Simulation summary

- SiCl4 on fluorinated α-Al2O3(1-102) with 8.2 nm⁻² terminal F and 8.2 nm⁻² bridging F, coverage 0.82 per nm², intact: HSE06-D3//r2SCAN+rVV10 (remark: not checked against measurements; the surface is metastable, as it has a lower form; at best metastable, as a reacted form is lower in r2SCAN+rVV10) energy of adsorption, negative when adsorption is favorable -1.42 eV
- pyridine adsorbed on bare RuAl(110), coverage 1.00 per nm², intact: rev-vdW-DF2 (remark: the same calculation in r2SCAN+rVV10 missed its lab check) energy of adsorption, negative when adsorption is favorable -1.90 eV
- C2H6 adsorbed on bare anatase TiO2(101), coverage 0.86 per nm², intact: r2SCAN+rVV10 energy of adsorption, negative when adsorption is favorable -0.35 eV
- SiH4 on F/Mo(110) at an F precoverage of 7.1 atoms/nm², 1.12 nm² cell: optB88-vdW//rev-vdW-DF2 (remark: the same calculation in rev-vdW-DF2 missed its lab check on clean surfaces; the layer rearranges into a higher form than its reference, and a lower one may exist; an adsorbed state may be short-lived; it may split as it lands) E_ad (negative = bound) -1.55 eV, adsorption energy relative to that on the clean surface (positive = destabilized) 0.72 eV
- TiCl4 adsorbed on Si-terminated C54-TiSi2(111) precovered with 5.9 Cl per nm², 1.36 nm² cell: r2SCAN+rVV10//rev-vdW-DF2 (remark: the same calculation in rev-vdW-DF2 missed its lab check on clean surfaces; the surface itself rearranges; the layer rearranges into a higher form than its reference, and a lower one may exist) E_ad (negative = bound) -0.65 eV, adsorption energy relative to that on the clean surface (positive = destabilized) 0.12 eV
- adsorption system of CF4 on hydroxylated HfO2(-111) (monoclinic phase), 2.3 terminal and 2.3 bridging OH nm^-2, coverage 0.76 per nm², intact: RPBE-D3//r2SCAN+rVV10 (remark: not checked against measurements) energy of adsorption, negative when adsorption is favorable -0.12 eV
- Al(N(CH3)2)2(Me-AMD) adsorbed on the Al/Rh-terminated RhAl(110) surface, Me-amd: N,N'-dimethylacetamidinate: r2SCAN+rVV10//rev-vdW-DF2 (remark: the same calculation in rev-vdW-DF2 missed its lab check) E_ad (negative = bound) -2.87 eV, E_form using solid Al and CH4, NH3 and H2 gases as references 4.90 eV
- RuCp2 adsorbed on amorphous SiO2 with 4.1 Si-CH3 per nm², coverage 0.69 per nm², intact: ωB97M-V//r2SCAN+rVV10 (remark: not checked against measurements; one small patch, and a learned potential made the glass) energy of adsorption, negative when adsorption is favorable -0.60 eV
- WCl5 adsorbed on Si0.5Ge0.5(100)-(2×1), with one H on each dimer atom, coverage 0.82 per nm², intact: rev-vdW-DF2//r2SCAN+rVV10 (remark: not checked against measurements; one random arrangement of the alloy) energy of adsorption, negative when adsorption is favorable -0.84 eV
- Rh(111) with adsorbed NH2 and no other surface species or termination layer, coverage 1.01 per nm², intact: r2SCAN+rVV10 (remark: this method missed its lab check) energy of adsorption, negative when adsorption is favorable -3.03 eV
- H2 on I/Ir(111) at an I precoverage of 5.8 atoms/nm², 1.03 nm² cell: rev-vdW-DF2 (remark: this method missed its lab check on clean surfaces; an adsorbed state may be short-lived; only a state on top of the layer, and a chemisorbed one may have been missed) E_ad (negative = bound) -0.10 eV
- O2/m-ZrO2(-111) (clean surface), coverage 0.75 per nm², intact: rev-vdW-DF2//r2SCAN+rVV10 (remark: not checked against measurements) energy of adsorption, negative when adsorption is favorable -0.20 eV
- NH3 adsorbed on Ru/Si-terminated CsCl-type RuSi(110): RPBE//rev-vdW-DF2 (remark: the same calculation in rev-vdW-DF2 missed its lab check) E_ad (negative = bound) -0.51 eV
- AlCl3 adsorbed on bare WC(0001), ending in W, coverage 1.14 per nm², intact: vdW-DF2 (remark: the same calculation in r2SCAN+rVV10 missed its lab check; counts from the monomer, though the vapour can be largely dimers; at best metastable, as a reacted form is lower in r2SCAN+rVV10) energy of adsorption, negative when adsorption is favorable -1.64 eV
- trifluoroacetylacetone (enol) adsorbed on bare CoSi2(111), ending in a Si-Co-Si trilayer, coverage 0.91 per nm², intact: r2SCAN+rVV10 (remark: not checked against measurements; distant slab atoms move, so it may depend on the cell's size) energy of adsorption, negative when adsorption is favorable -1.71 eV
- Hf(NEtMe)4 adsorbed on bare InP(110), coverage 0.68 per nm², intact: HSE06-D3//r2SCAN+rVV10 (remark: the same calculation in r2SCAN+rVV10 missed its lab check) energy of adsorption, negative when adsorption is favorable -2.41 eV
- TiCp2Cl2 adsorbed on bare Cu(111), coverage 1.14 per nm², intact: r2SCAN+rVV10 (remark: this method missed its lab check) energy of adsorption, negative when adsorption is favorable -1.56 eV
- SiCl2 adsorbed on bare Si(100), with buckled dimers (p(2×2)), coverage 0.85 per nm², intact: HSE06-D3//r2SCAN+rVV10 (remark: the same calculation in r2SCAN+rVV10 missed its lab check; at best metastable, as a reacted form is lower in r2SCAN+rVV10) energy of adsorption, negative when adsorption is favorable -2.69 eV
- AlMe2(OiPr) adsorbed on 4H-SiC(0001), with one OH on each top Si atom, coverage 1.02 per nm², intact: RPBE-D3//r2SCAN+rVV10 (remark: not checked against measurements; an idealized termination; counts from the monomer, though the vapour can be largely dimers) energy of adsorption, negative when adsorption is favorable -1.12 eV
- HfCp(NMe2)3 adsorbed on bare β-Ga2O3(010), coverage 0.73 per nm², intact: rev-vdW-DF2//r2SCAN+rVV10 (remark: not checked against measurements; partly dissociated, with a bond stretched by over 18%; the surface is metastable, as it has a lower form; a bond of the surface opens) energy of adsorption, negative when adsorption is favorable -3.44 eV
- Al(CH3)3 adsorbed on Al/Ni-terminated NiAl(110) precovered with 7.5 CH3 per nm², 0.94 nm² cell: r2SCAN+rVV10//rev-vdW-DF2 (remark: the same calculation in rev-vdW-DF2 missed its lab check on clean surfaces) E_ad (negative = bound) -0.66 eV
- cyclopentadiene adsorbed on Al/Ir-terminated IrAl(110): r2SCAN+rVV10//rev-vdW-DF2 (remark: the same calculation in rev-vdW-DF2 missed its lab check) E_ad (negative = bound) -2.45 eV, formation energy relative to CH4(g) and H2(g) 4.31 eV
- Hf(OMe)4 adsorbed on amorphous Si3N4 with 4.3 NH2 and 4.3 NH per nm², coverage 0.86 per nm², intact: HSE06-D3//r2SCAN+rVV10 (remark: not checked against measurements; one small patch, and a learned potential made the glass; counts from the monomer, though the vapour can be largely dimers; the surface is metastable, as it has a lower form) energy of adsorption, negative when adsorption is favorable -2.27 eV
- COS adsorbed on Ru(0001) precovered with 1 ML H in fcc hollows, coverage 0.99 per nm², intact: rev-vdW-DF2 (remark: not checked against measurements; partly dissociated, with a bond stretched by over 18%; at best metastable, as a reacted form is lower in r2SCAN+rVV10) energy of adsorption, negative when adsorption is favorable -0.22 eV
- Hf(OMe)4 adsorbed on bare TiN(100), coverage 0.86 per nm², intact: r2SCAN+rVV10 (remark: this method missed its lab check; counts from the monomer, though the vapour can be largely dimers) energy of adsorption, negative when adsorption is favorable -3.78 eV
- SiH2I2 adsorbed on the Ni/Si termination of NiSi(111): optB88-vdW//rev-vdW-DF2 (remark: the same calculation in rev-vdW-DF2 missed its lab check; some starts fell apart, so it may be short-lived) E_ad (negative = bound) -0.75 eV, formation energy referenced to gas-phase HI, SiH4 and H2 -2.12 eV
- Ti(OiPr)4 adsorbed on bare Ge(100), with buckled dimers (p(2×2)), coverage 0.39 per nm², intact: RPBE-D3//r2SCAN+rVV10 (remark: the same calculation in r2SCAN+rVV10 missed its lab check) energy of adsorption, negative when adsorption is favorable -1.37 eV
- InCp adsorbed on hydroxylated bixbyite In2O3(111), with 3.4 bridging OH per nm², coverage 0.56 per nm², intact: ωB97M-V//r2SCAN+rVV10 (remark: not checked against measurements) energy of adsorption, negative when adsorption is favorable -1.04 eV
- NH3 adsorbed on the fluorinated wurtzite ZnO(10-10) surface with a surface F density of 11.9 nm⁻², coverage 0.75 per nm², intact: RPA@PBEsol//r2SCAN+rVV10 (remark: not checked against measurements; the surface is metastable, as it has a lower form; a bond of the surface opens) energy of adsorption, negative when adsorption is favorable -1.22 eV
- CH2NH(ads) on Ni(111): RPBE//rev-vdW-DF2 (remark: the same calculation in rev-vdW-DF2 missed its lab check) E_ad (negative = bound) -0.40 eV, formation energy referenced to gas-phase CH4, NH3 and H2 2.05 eV
- CuCl on Al-terminated theta-phase CuAl2(001) with a preadsorbed CH3CH(CH2)CH3 density of 3.4 × 10¹⁴ cm⁻², 1.46 nm² cell: rev-vdW-DF2 (remark: this method missed its lab check on clean surfaces; the surface itself rearranges) E_ad (negative = bound) -3.28 eV
- NbI5/NbSi2(10-12) (Si-terminated): rev-vdW-DF2 (remark: this method missed its lab check; some starts fell apart, so it may be short-lived) E_ad (negative = bound) -3.54 eV, formation energy referenced to solid Nb and gas-phase HI and H2 -6.83 eV